Computed values

crystal; functional; remark; low-frequency dielectric constant
a-Si29.7La8.8B3.3O19.2N39; DFT (r2SCAN); a learned potential made the glass; 11.1
a-In24.3Zn7.8Ga7Sn2.1O58.8; DFT (r2SCAN); a learned potential made the glass; 15.2
amorphous antimony-selenium (43 at.% Sb and 57 at.% Se); DFT (r2SCAN); a learned potential made the glass; 29.3
a-Ti17.1Al14.3Hf4.3O64.3; DFT (r2SCAN); a learned potential made the glass; 19.8
amorphous germanium-tellurium-selenium-sulfur (22 at.% Ge, 9 at.% Te, 42 at.% Se and 27 at.% S); DFT (r2SCAN); a learned potential made the glass; 7.66
HfO2-TiO2 glass (molar ratio 81:19); DFT (r2SCAN); a learned potential made the glass; 21.6
a-Al25.2Si5Hf4.7Sr3.9O61.2; DFT (r2SCAN); a learned potential made the glass; 9.77
a-Si18.2Ge9.1Zn9.1O63.6; DFT (r2SCAN); a learned potential made the glass; 6.01
a-ZTO (Sn:Zn = 80:20); DFT (r2SCAN); a learned potential made the glass; 14.4
a-Sn17.6Zn17.6W3.1O61.8; DFT (r2SCAN); a learned potential made the glass; 14.8
amorphous germanium-selenium-sulfur (48 at.% Ge, 32 at.% Se and 20 at.% S); DFT (r2SCAN); a learned potential made the glass; 19.1
amorphous Ge24Ag19Se37S20; DFT (r2SCAN); a learned potential made the glass; 13.2
amorphous Si52Al28Ge20 oxide; DFT (r2SCAN); a learned potential made the glass; 4.96
a-Ta19.1Hf7.1Si2.5Sr2.2O69.1; DFT (r2SCAN); a learned potential made the glass; 16.1
a-In26.5W7.1Sn1.8O64.6; DFT (r2SCAN); a learned potential made the glass; 18.1
a-La16.8Al12Sc11.2O60; DFT (r2SCAN); a learned potential made the glass; 20.4
amorphous Hf63Sr27Al10 oxide; DFT (r2SCAN); a learned potential made the glass; 14.8
a-Al29.9Ti8.4O61.7; DFT (r2SCAN); a learned potential made the glass; 11.8
a-Al15.8Hf11Si5.9Sc4O63.4; DFT (r2SCAN); a learned potential made the glass; 11.1
a-Ta16.6Sc8.3Hf5.4Si1.6O68.1; DFT (r2SCAN); a learned potential made the glass; 19.3
a-Si26.7Y8.9O59.9N4.5; DFT (r2SCAN); a learned potential made the glass; 7.59
a-B25.1Al7Zr6.6O61.3; DFT (r2SCAN); a learned potential made the glass; 7.16
a-Si26.6Ba14.3O41.9N17.1; DFT (r2SCAN); a learned potential made the glass; 10.3
amorphous Al60Mg34Zr6 oxide; DFT (r2SCAN); a learned potential made the glass; 9.95
a-Si31.1Ba2.2B1.9La1.9O49.1N13.9; DFT (r2SCAN); a learned potential made the glass; 6.67
Al0.58Hf0.27Si0.15O0.68N0.68 glass; DFT (r2SCAN); a learned potential made the glass; 13.2
a-Hf23.4La12.7Sr3.6O42.2N18.1; DFT (r2SCAN); a learned potential made the glass; 21.6
a-Al21.1Hf16.4Sc4.6O30.7N27.2; DFT (r2SCAN); a learned potential made the glass; 15.7
amorphous Al46Ta29Hf25 oxide; DFT (r2SCAN); a learned potential made the glass; 13.6
amorphous silicon nitride (Si3N4); DFT (r2SCAN); a learned potential made the glass; 9.34
amorphous Al77Si18Zr5 oxide; DFT (r2SCAN); a learned potential made the glass; 8.46
a-Ta19.9Al12.2O67.9; DFT (r2SCAN); a learned potential made the glass; 15.4